SnAl2MgO6 (space group P-3m1, trigonal); rev-vdW-DF2; reflectance at 589 nm: 9.302 %; refractive index at 589 nm: 1.868; extinction coefficient at 589 nm: 0.112; refractive index at 193 nm: 2.122; extinction coefficient at 193 nm: 0.334
Tl4Sc2InLuSe8 (space group C2/m, monoclinic), pressurized to 2 GPa; r2SCAN; reflectance at 589 nm: 31.95 %; refractive index at 589 nm: 3.587; extinction coefficient at 589 nm: 0.215; refractive index at 193 nm: 1.241; extinction coefficient at 193 nm: 2.140
Cd2Sn2STe3 (space group P4mm); PBEsol; reflectance at 589 nm: 57.52 %; refractive index at 193 nm: 1.152; extinction coefficient at 193 nm: 1.896
MnAl12 (space group Im-3); PBEsol; reflectance at 589 nm: 74.73 %; refractive index at 589 nm: 4.375; extinction coefficient at 589 nm: 6.353; refractive index at 193 nm: 0.329; extinction coefficient at 193 nm: 2.378
HgTe (space group P63/mmc, hexagonal); PBEsol; reflectance at 589 nm: 41.12 %; refractive index at 589 nm: 3.772; refractive index at 193 nm: 1.184; extinction coefficient at 193 nm: 1.571 [measured: HgTe (F-43m): refractive index 3.7]
Mn2YBaO6 (space group P4/mmm, tetragonal); PBEsol; reflectance at 589 nm: 15.47 %; refractive index at 589 nm: 1.971; extinction coefficient at 589 nm: 0.708; refractive index at 193 nm: 2.120; extinction coefficient at 193 nm: 1.096; lowest optical phonon at the zone centre (negative if imaginary): -97.04 cm⁻¹
SnAsTe3 (space group P21/m); TPSS; reflectance at 589 nm: 56.18 %; refractive index at 589 nm: 4.082; extinction coefficient at 589 nm: 3.382; refractive index at 193 nm: 0.850; extinction coefficient at 193 nm: 1.910
SnBi5S5 (space group C2/m, monoclinic); r2SCAN; reflectance at 589 nm: 55.80 %; refractive index at 589 nm: 3.239; extinction coefficient at 589 nm: 3.368; refractive index at 193 nm: 0.929; extinction coefficient at 193 nm: 1.297
WTa2Hf3N6 (space group P3m1, trigonal), -3% uniaxial deformation along [11-20]; r2SCAN; reflectance at 589 nm: 37.24 %; refractive index at 589 nm: 2.957; extinction coefficient at 589 nm: 1.786; refractive index at 193 nm: 2.572; extinction coefficient at 193 nm: 1.561
TiSe (space group Pnma, orthorhombic); PBEsol; reflectance at 589 nm: 47.85 %; refractive index at 589 nm: 2.968; extinction coefficient at 589 nm: 2.650; refractive index at 193 nm: 1.939; extinction coefficient at 193 nm: 2.416
SnRb2ClBr5 (space group I4mm, tetragonal); LAK; reflectance at 589 nm: 9.265 %; refractive index at 589 nm: 1.875; extinction coefficient at 589 nm: 0.000; refractive index at 193 nm: 2.233; extinction coefficient at 193 nm: 0.921
CuZn3Hg2Mg2S8 (space group Pm, monoclinic); PBEsol; reflectance at 589 nm: 18.38 %; refractive index at 589 nm: 2.471; extinction coefficient at 589 nm: 0.249; refractive index at 193 nm: 2.515; extinction coefficient at 193 nm: 1.850
SrO2 (space group Pnma, orthorhombic); TPSSh; reflectance at 589 nm: 6.565 %; refractive index at 589 nm: 1.689; extinction coefficient at 589 nm: 0.000; refractive index at 193 nm: 1.848; extinction coefficient at 193 nm: 0.142
simple cubic BiBaO3; PBEsol; reflectance at 589 nm: 7.092 %; refractive index at 589 nm: 1.697; extinction coefficient at 589 nm: 0.180; refractive index at 193 nm: 2.297; extinction coefficient at 193 nm: 1.377
In2AuAgTe4 (space group I-42m, tetragonal); PBEsol; reflectance at 589 nm: 32.49 %; refractive index at 589 nm: 3.264; extinction coefficient at 589 nm: 1.076; refractive index at 193 nm: 1.103; extinction coefficient at 193 nm: 1.988
Al4Co3Pt (space group P4/mmm, tetragonal), +1.5% uniaxial deformation along [110]; r2SCAN; reflectance at 589 nm: 45.62 %; refractive index at 589 nm: 2.550; extinction coefficient at 589 nm: 2.481; refractive index at 193 nm: 2.397; extinction coefficient at 193 nm: 2.190
MgHg3CdSe5 (space group Imm2, orthorhombic); HSE06; reflectance at 589 nm: 23.71 %; refractive index at 589 nm: 2.822; extinction coefficient at 589 nm: 0.434; refractive index at 193 nm: 2.259; extinction coefficient at 193 nm: 1.482
Al2PtIrMg4 (space group P-6m2, hexagonal); mBEEF; reflectance at 589 nm: 53.68 %; refractive index at 589 nm: 3.152; extinction coefficient at 589 nm: 3.159; refractive index at 193 nm: 1.193; extinction coefficient at 193 nm: 1.782
HfZrI4Cl2 (space group C2), -2% biaxial strain in the (001) plane; r²SCAN+D3(BJ); reflectance at 589 nm: 11.32 %; refractive index at 589 nm: 2.011; extinction coefficient at 589 nm: 0.065; refractive index at 193 nm: 2.136; extinction coefficient at 193 nm: 0.952
GeZrO3 (space group P4mm, tetragonal); HSE06+BSE; reflectance at 589 nm: 18.71 %; refractive index at 589 nm: 2.525
rhombohedral V2O3, +1% biaxial strain parallel to (11-20); PBEsol (remark: doubtful: two programs disagree under PBEsol); reflectance at 589 nm: 51.80 %; refractive index at 589 nm: 2.211; extinction coefficient at 589 nm: 2.835; extinction coefficient at 193 nm: 1.151
MnCdOS (space group P4/nmm, tetragonal); PBEsol (remark: not the ground state); reflectance at 589 nm: 19.20 %; refractive index at 589 nm: 1.923; extinction coefficient at 589 nm: 0.988; refractive index at 193 nm: 1.722; extinction coefficient at 193 nm: 1.320
NbIr (space group Pmma); SCAN; reflectance at 589 nm: 53.64 %; refractive index at 589 nm: 3.798; extinction coefficient at 589 nm: 3.123; refractive index at 193 nm: 1.532; extinction coefficient at 193 nm: 2.801
AgCo2Nb (space group Fm-3m, cubic); rMS-RPBEl; reflectance at 589 nm: 55.01 %; refractive index at 589 nm: 3.770; extinction coefficient at 589 nm: 3.281; refractive index at 193 nm: 1.087; extinction coefficient at 193 nm: 1.777